Computed values

We ran HSE06 ΔSCF on r²SCAN+rVV10 geometries on a C atom (bonded to H, 2 C and Ru; one of 10 alike) of intact adsorbed RuCp2 on a-HfO<sub>2</sub> with F coverage of 6.7 nm⁻² (surface coverage 0.84 nm⁻²) (remark: not checked against measurements; one small patch, and a learned potential made the glass; the surface is metastable, as it has a lower form) and found that its core-level C 1s binding-energy shift (relative to C bonded to H, 2 C and Ru in gaseous RuCp2) is 0.44 eV.
We ran HSE on an Ag-on-Si substitution in beta-silicon nitride (space group #176) (charge +1, spin 2, about Cs symmetry, nucleus: Si with 4 N at 1.71 to 1.74 Å, 4.14 Å from the atom with the most spin, mean of 2 alike) (remark: the ground state is unsure; the isotropic part lacks core polarization) and found that its isotropic ²⁹Si hyperfine coupling a is 5.27 MHz and its axial ²⁹Si hyperfine coupling b (A∥ = a + 2b) is -0.29 MHz.
When Pt on Zr's site in monoclinic ZrO2 (space group P21/c) (charge +2, spin 1, about C1 symmetry, nucleus: Zr with 7 O at 2.05 to 2.28 Å, 3.72 Å from the atom with the most spin) is calculated with HSE (remark: hardly checked against measurements for such a metal; a lower, rearranged state exists; the isotropic part lacks core polarization), the axial ⁹¹Zr hyperfine coupling b (A∥ = a + 2b) is -1.14 MHz.
When an Al vacancy complexed with an Y-on-Al substitution in wurtzite aluminum nitride (space group #186) (charge -1, spin 1, about Cs symmetry, nucleus: Al with 4 N at 1.87 to 1.89 Å, 1.88 Å from the atom with the most spin, mean of 2 alike) is calculated with PBEsol on HSE06 geometries (remark: the sign means little, as η is near 1), the quadrupole coupling eQVzz/h of ²⁷Al is 2.78 MHz.
When K on Zr's site in ZrN (space group Fm-3m) is calculated with r²SCAN (remark: not checked against measurements), the solution energy (against bulk K and bulk Zr) is 4.22 eV.
When Ru(C6H6)(chd) adsorbed on Ru(10-15) precovered with 5.9 O per nm² (1.69 nm² cell, chd: 1,3-cyclohexadiene) is calculated with RPBE//rev-vdW-DF2 (remark: the same calculation in rev-vdW-DF2 missed its lab check on clean surfaces; the layer rearranges into a higher form than its reference, and a lower one may exist; an adsorbate's ring lies on the surface, and has nearly left its metal; the search may have missed a lower arrangement of the layer), the adsorption energy (negative if bound) is -0.05 eV.
When FeAl (space group Pm-3m) (in tension along [110], other stresses relaxed) is calculated with r²SCAN (remark: a lower, probably false magnetic state was set aside; run without spin, though a magnetic state lies lower at the highest stress; past the first instability in r2SCAN), the transverse strain (perpendicular to the load and to [001], at 22.5% tensile strain) is -0.1 %, the transverse strain (perpendicular to the load and to [001], at 25% tensile strain) is -0.1 %, the transverse strain (perpendicular to the load and to [001], at 27.5% tensile strain) is -0.2 %, the transverse strain (perpendicular to the load and to [001], at 30% tensile strain) is -0.2 % and the transverse strain (perpendicular to the load and to [001], at 32.5% tensile strain) is -0.2 %.
When a Sn-on-Si substitution in silicon carbodiimide nitride (Si<sub>2</sub>CN<sub>4</sub>) (space group #41) is calculated with r²SCAN with HSE06 band edges (remark: may be too deep; the host's gap may be too narrow), the transition level above valence band (0/-2) is 3.65 eV and the transition level below conduction band (0/-2) is 2.12 eV.
We ran PBEsol at r²SCAN's lattice on Ga on Si's site next to P on Si's site in 4H-SiC (space group P63mc) (4H polytype, charge 0, Cs symmetry) and found that its mean distance from P to 4 C neighbours (for the defect's P) is 1.813 Å.
We ran HSE06 + one-dimensional multiphonon theory on a native O interstitial complexed with a Ga-on-Zn antisite defect in IGZO (InGaZnO<sub>4</sub>) (space group #10) (ordered cation arrangement, net magnetization 1 μB (q = 0), 0 μB (q = -1)) (remark: one charge is never the lowest (negative U); depends on where the coupling is taken; such values missed their lab check badly, and real capture can be far faster) and found that its direct multiphonon capture cross-section at 300 K (electron capture at charge 0) is 3.8e-17 cm², its direct multiphonon capture cross-section at 150 K (electron capture at charge 0) is 4.1e-17 cm², its direct multiphonon capture cross-section at 450 K (electron capture at charge 0) is 3.3e-17 cm², its direct multiphonon capture coefficient at 300 K (electron capture at charge 0) is 8.8e-10 cm³/s and its activation energy of the capture cross-section near 300 K (electron capture at charge 0) is -0.01 eV.
We ran HSE06 ΔSCF on r²SCAN+rVV10 geometries on a C atom (bonded to 3 H and Si; C-Si 1.85 Å) of intact adsorbed SiMe2(NMe2)2 on bare β-Ga2O3(010) (coverage 0.73 per nm²) (remark: not checked against measurements; the surface is metastable, as it has a lower form; at best metastable, as a reacted form is lower) and found that its core-level C 1s binding-energy shift (relative to C bonded to 3 H and Si in gaseous SiMe2(NMe2)2) is 0.92 eV.
When the band of the bend of GeH bonded to three Ge (2 modes per cell) beside the reacting site before the step SiH4(g) → SiH3* + H* (at two bonded surface atoms (bare Ge and bare Ge)) on otherwise H-terminated Ge(110) (slab model with a cell area of 1.4 nm²) is calculated with r²SCAN+rVV10 (remark: not checked against measurements), the infrared intensity (per cell, field normal to the surface) is 1.5 km/mol.
We ran HSE on a N-on-O substitution in anatase titanium dioxide (N↑ − N↓ equivalent to 1 μB at q = +2 and 0 μB at q = +1, higher-lying local minimum at q = +2) (remark: one charge is never the lowest (negative U)) and found that its transition level above valence band (+2/+1) is 2.48 eV and its transition level below conduction band (+2/+1) is 1.20 eV.
We ran r²SCAN on r²SCAN+rVV10 geometries on a surface Mo atom (bonded to H and 10 Mo; level with the adsorbate-free surface's top heavy atom; one of 2 alike) beside reacted SiH2(NEt2)2 (split into C8H21N2Si (on Mo) and H (on Mo)) on pristine Mo(110) (surface coverage 0.65 nm⁻²) (remark: other products may be lower) and found that its Bader charge of Mo (ground state) is 0.10 e, its Bader charge of Mo (with the core hole, counting its charge) is -0.34 e and its range of the initial-state Mo 3d5/2 shifts over the like atoms (highest less lowest) is 0.14 eV.
We ran r²SCAN on interstitial Mo in amorphous SrTiO<sub>3</sub> (charge 0 e, most stable site in each amorphous cell, cell-averaged) (remark: this method missed its lab check; a learned potential made the glass) and found that its distance from Mo to its nearest atom is 1.94 Å.
We ran r²SCAN+rVV10 on the reaction AsH2C(CH3)3(g) → AsHC(CH3)3* + H* (dissociative adsorption; AsHC(CH3)3 goes to the Ga atom and H to the As atom) at the two atoms of one dimer (bare Ga and bare As) on clean GaAs(001)-c(4×4)α (the dimer is the middle one of its block, 1.28 nm² cell) and found that its length of the new As-Ga bond in the product is 2.42 Å and its length of the new H-As bond in the product is 1.51 Å.
When P at an interstitial site in trinickel aluminide (Ni<sub>3</sub>Al) (space group #221) (PH<sub>3</sub> and H<sub>2</sub> partial pressures of 1 bar each, compound formation neglected) is calculated with r²SCAN+rVV10 on rescaled r²SCAN geometries (remark: not checked against measurements; run without spin, though r2SCAN would give the crystal moments), the log10 of the solubility in P atoms per host atom (100 °C) is -4.0 and the log10 of the solubility in P atoms per host atom (400 °C) is -2.3.
We ran transition-state theory on r²SCAN+rVV10 on the reaction AsHC(CH3)3* → AsH* + H* + CH2C(CH3)2(g) (β-hydride elimination; the group's β H atom goes to a surface P atom that is bonded to its site) at two bonded surface atoms (Ga-AsHC(CH3)3 and P-H) on otherwise clean GaP(110) surface (1.25 nm² simulation cell) (remark: not checked against measurements; a lower path may exist) and found that its log10 of the rate constant of crossing the barrier in s⁻¹ (400 °C) is -3.1, its log10 of the rate constant of crossing the barrier in s⁻¹ (550 °C) is 0.2 and its log10 of the rate constant of crossing the barrier in s⁻¹ (700 °C) is 2.5.
We ran r²SCAN on r²SCAN+rVV10 geometries on the adsorbed product of the step AlMe2* → AlMe* + Me* (earlier: AlMe3 monomer dissociates at its bond to Me) on bare Al(111) (coverage 0.91 per nm²) (remark: the product may have lower forms) and found that its work function with the adsorbate is 4.11 eV.
When wurtzite AlN co-doped with Sr (8.33% of cation sites) and Si (8.33% of cation sites) (0 GPa, one Al<sub>40</sub>Sr<sub>4</sub>Si<sub>4</sub>N<sub>48</sub> quasirandom supercell, spatially uniform +P to −P switching through P6_3/mmc) is calculated with r²SCAN (remark: not checked against measurements), the switching barrier is 329.8 meV per formula unit, the energy of the reversed state relative to the start, with the dopants left in place is 1.2 meV per formula unit and the spontaneous polarization (half the charge switched along c) is 131.1 μC/cm².
When an N dangling bond (backed by three Ga) (charge -1; 0.8 Å into the GaN from the interface at the N face (000-1) of GaN; nearest its centre are N at 0.0 Å, Ga at 1.8 Å and Ga at 1.9 Å) in a stack of Si<sub>3</sub>N<sub>4</sub>/GaN (polar faces) is calculated with PBEsol on HSE06 geometries (remark: atoms' shifts narrowly missed their lab check; one small model of the interface), the initial-state N 1s binding-energy shift caused by the defect (one atom 3.2 Å from the defect's centre, the 3rd highest in value of 3 sorts there) is -0.58 eV, the initial-state N 1s binding-energy shift caused by the defect (mean over 4 atoms 3.2 Å from the defect's centre, the 2nd highest in value of 3 sorts there) is -0.45 eV, the initial-state N 1s binding-energy shift caused by the defect (one atom 3.2 Å from the defect's centre, the highest in value of 3 sorts there) is -0.40 eV and the initial-state N 1s binding-energy shift caused by the defect (one atom 3.4 Å from the defect's centre) is -0.52 eV.
We ran r²SCAN on a N vacancy complexed with a Be-on-Ga substitution in wurtzite gallium nitride (space group #186) (ground-state structure at each charge state q) (remark: not checked against measurements) and found that its relaxation volume (charge +2, Fermi level at the valence band top) is 3.4 Å³, its relaxation volume (charge +2, Fermi level at the conduction band bottom) is 14.9 Å³, its slope of the formation energy with tensile biaxial strain in the (001) plane (charge +2, Fermi level at the valence band top) is -150 meV/%, its slope of the formation energy with tensile strain under uniaxial stress along [100] (charge +2, Fermi level at the valence band top, minimum over orientations) is -63 meV/% and its slope of the formation energy with tensile strain under uniaxial stress along [100] (charge +2, Fermi level at the valence band top, maximum over orientations) is -25 meV/%.
We ran r²SCAN on Sn migration by the interstitial mechanism in TaB2 (space group P6/mmm) (remark: not checked against measurements; the ideal crystal is unstable in this method) and found that its migration barrier (within the (001) plane) is 2.13 eV, its solution energy at the highest saddle (against bulk Sn) is 15.66 eV, its energy of the true interstitial above the lowest form, where it takes a host atom's site is 1.28 eV and its migration barrier as a true interstitial, never resting on a host atom's site is 3.89 eV.
We ran GGA-PBEsol on LaLuO<sub>3</sub> (perovskite) ((110) film, biaxial ε<sub>∥</sub> = +2%, SG Pnma, pc axes a ≤ b) (remark: not checked against measurements) and found that its lattice constant a is 4.128 Å, its lattice constant b is 4.128 Å, its lattice constant c is 4.221 Å, its volume per formula unit is 71.84 Å³, its mean bond angle at the anions that join octahedra is 142.2 degrees and its largest deviation of a cell angle from 90° is 2.6 degrees.
We ran r²SCAN+rVV10 on the reaction Cl* + H* → HCl(g) (recombinative desorption) at two bonded surface atoms (In-Cl and As-H) on otherwise clean InAs(110) surface (1.57 nm² simulation cell) and found that its Bader charge of the reacting As atom at the transition state is -0.71 e, its Bader charge of the reacting In atom at the transition state is 0.91 e, its Bader charge of the reacting H atom at the transition state is 0.18 e and its Bader charge of the reacting Cl atom at the transition state is -0.53 e.
When gaseous MgCpPh (name: (cyclopentadienyl)(phenyl)magnesium) is calculated with ωB97X-D3(BJ), the shortest Mg-C distance (center to ligand) is 2.074 Å, the longest Mg-C distance (center to ligand) is 2.314 Å and the C-Mg-Cp angle is 180 degrees.
We ran rev-vdW-DF2 on an ordered monolayer of the sulfonic acid C12H26O3S (R-SO3H → RSO3* + ½ H2, R = dodecyl) on bare Ag(111) (3.97 molecules per nm², 2 per cell) (remark: this kind of calculation missed its lab check) and found that its monolayer thickness (from the uncoated surface's top atom to the molecules', not counting H) is 14.0 Å.
When an O vacancy with added 2 H (charge +4; 1.0 Å into the amorphous InGaZn4O7 from the interface; nearest its centre are In at 2.1 Å, H at 2.1 Å and O at 2.3 Å) in a stack of all-amorphous HfO<sub>2</sub>-on-InGaZn<sub>4</sub>O<sub>7</sub> stack is calculated with PBEsol on HSE06 geometries (remark: atoms' shifts narrowly missed their lab check; one small model of the interface; includes a wider rearrangement of the stack; the passivant doesn't stay bonded at the defect), the initial-state O 1s binding-energy shift caused by the defect (one atom 3.4 Å from the defect's centre) is 1.22 eV, the initial-state Zn 2p binding-energy shift caused by the defect (one atom 4.1 Å from the defect's centre) is 0.93 eV, the initial-state O 1s binding-energy shift caused by the defect (one atom 4.4 Å from the defect's centre) is 0.52 eV, the initial-state O 1s binding-energy shift caused by the defect (one atom 4.5 Å from the defect's centre) is 0.58 eV, the initial-state Hf 4f binding-energy shift caused by the defect (one atom 4.6 Å from the defect's centre) is 0.52 eV and the initial-state In 3d binding-energy shift caused by the defect (one atom 4.7 Å from the defect's centre) is 0.67 eV.
When a vanadium-on-Y substitution in bixbyite yttria (Y site with 6 O ligands, mean bond length 2.28 Å, net spin moment 0 μB when the charge is +2 and 1 μB when it is +1) is calculated with r²SCAN (remark: the host also self-traps holes; such energies were too low in their lab check), the vertical emission energy if radiative (hole capture at charge +1) is 0.55 eV and the vertical photoionization energy (hole release from charge +2) is 2.83 eV.
We ran r²SCAN on a Sc vacancy in cubic scandia (space group #206) (Sc site with 6 O ligands, mean bond length 2.12 Å, net spin moment 1 μB when the charge is 0 and 0 μB when it is -1) (remark: one charge is never the lowest (negative U)) and found that its mass-weighted displacement ΔQ between the charge states (0/-1) is 2.10 amu^½ Å and its largest displacement of an atom between the charge states (0/-1) is 0.12 Å.
We ran RPBE//r²SCAN+rVV10 on the reaction O-ZnMe* + H → O-Zn(CH2)* + H2 (hydrogen abstraction by a radical; following O-H* + ZnMe2 → O-ZnMe* + CH4; the grafted Zn is bonded to one O of the surface) on silanol-terminated SiO<sub>2</sub>(101) in the α-cristobalite structure, α<sub>OH</sub> = 4.9 OH/nm² (single silanols only) (1.63 nm² simulation cell) (remark: not checked against measurements) and found that its activation barrier (from the adsorbed state) is 0.22 eV, its transition-state energy (relative to the separated reactants) is 0.31 eV, its reverse barrier (from the adsorbed products) is 0.38 eV and its overall barrier (largest rise from any state to a later one, desorption included) is 0.31 eV.
When an O atom (bonded to 1 Ga and 2 Zn at 1.85 to 1.94 Å) in amorphous gallium zinc oxide with an atomic Ga:Zn ratio of 1:2 (melt-quench model no. 7, without defects) is calculated with r²SCAN with semicore states (remark: such values missed their lab check; a learned potential made the glass), the quadrupole coupling C_Q of ¹⁷O is 5.27 MHz.